Simulation summary

Q: What does r²SCAN give for O8RbS2Tl [R32, No. 155] (remark: signs depend on the cell's orientation)?
A: The NLO coefficient d11 is -2.67 pm/V.